Crystal; Space group; Case; Method; Remark; Result
LuBiO3; Pnma; (100) surface, 6.1 Å film; hybrid DFT (HSE06); -; "mean NN distance 2.122 angstrom; slab thickness between the outermost nuclei 4.898 angstrom; minimum interatomic distance 2.080 angstrom"
Y3Pb2Si2; P-1; -; DFT (r2SCAN); -; D(E) averaged from about 0.4 eV below to about 0.4 eV above EF 0.431 states/eV per atom
Mg4Ga2BiSbN8; Pm; -; PET-OMAD-S+D3(BJ) (machine-learned potential); -; average volume per atom 13.0 Å3/atom
Ag5Se; P-62m; neutral Ag vacancy (next to 9 Ag and 3 Se), 36-atom cell, Ag-rich; MACE-MPA-0 (machine-learned potential); -; formation enthalpy 0.10 eV
Sc2WBiO8; Cmmm; (010) surface, 6.9 Å film; WC; -; D(E) averaged from about 0.2 eV below to about 0.2 eV above EF 0.138 states/eV per atom
La2AuGa7; P-4m2; neutral gallium on the lanthanum site (Ga_La), 30-atom cell; hybrid DFT (HSE06); -; D(E) averaged from about 0.4 eV below to about 0.4 eV above EF 0.256 states/eV per atom
BaSrPtO3; C2/m; -; DFT (r2SCAN); -; formation energy -2.23 eV/atom
Au2CuSn3; P312; -; hybrid DFT (HSE06); -; D(E) averaged from about 0.4 eV below to about 0.4 eV above EF 0.322 states/eV per atom
Ti3SiO8; Cm; neutral native titanium interstitial (Ti_i), 36-atom cell, from the pure elements; MACE-MPA-0 (machine-learned potential); -; formation enthalpy -0.51 eV
In7Sn2; P-31m; antimony dopant on a tin site (Sb_Sn), 1 in 6; r²SCAN+SOC; -; D(E) averaged from about 0.4 eV below to about 0.4 eV above EF 0.466 states/eV per atom
Ni4GeSi3; Pmn21; (100) surface, 8.3 Å film; DFT (r2SCAN); -; γ_surf 1.88 J m⁻²
Na2Cu2ZrS4; C2/m; (001) surface, 13.0 Å film; hybrid DFT (HSE06); -; γ_surf 0.29 J m⁻²
B-Ta2O5; -; iridium dopant on a tantalum site (Ir_Ta), 12.5% Ir; DFT (r2SCAN); -; "total magnetization of the cell 2 Bohr magnetons; largest atomic spin magnetic moment 0.892 Bohr magnetons"
ordered Zn0.6Cd0.4S0.8Se0.2; P1; -; BEEF-vdW; -; calculated band-gap energy 1.53 eV
zinc blende CdSe; F-43m; carbon dopant on a selenium site (C_Se), 1 in 16; DFT-PBEsol; doubtful: the moment doesn't fit the electron count, so bands are partly filled on this k-mesh; "total magnetization of the cell 0.889 Bohr magnetons; largest atomic spin magnetic moment 0.305 Bohr magnetons"
ordered HgGeP1.5As0.5; C2; -; SevenNet-l3i5+D3(BJ) (machine-learned potential); -; average volume per atom 23.2 Å3/atom
LaMn2BSi2; P4/mmm; neutral silicon on the manganese site (Si_Mn), 24-atom cell, from the pure elements; r²SCAN+rVV10; -; formation enthalpy 2.11 eV
ordered Cd0.4Zn0.6Se; R3m; (11-20) surface, 4.1 Å film; SOGGA; -; valence band maximum below the vacuum level 5.77 eV
Mg2Ir3Zn3; Amm2; neutral iridium vacancy (V_Ir) (site 1 of 2), 24-atom cell, from the pure elements; DFT (r2SCAN); -; formation enthalpy 1.03 eV
Ta2W3Si10; C2/m; (100) surface, 12.5 Å film; DFT (LDA); -; work function 4.81 eV
PtAu2; P-3m1; neutral oxygen interstitial (O_i), 27-atom cell; DFT-PBEsol; -; D(E) averaged from about 0.4 eV below to about 0.4 eV above EF 0.451 states/eV per atom
HfTi2Sb; Cmcm; -; DFT-PBEsol; without LO-TO splitting; ω_max(Γ) 292 cm^-1
Pt2AuZn6; C2/m; (010) surface, 5.7 Å film; HSE12s; doubtful: it includes the strain energy of another functional's geometry; γ_surf 1.25 J m⁻²
InGa4P2As3; I-4m2; Pb substituting for Ga (next to 4 As), 1 in 20; DFT (r2SCAN); -; "a-axis lattice constant 4.032 angstrom; unit cell dimension c 28.64 angstrom; volume change per atom 2.096 %"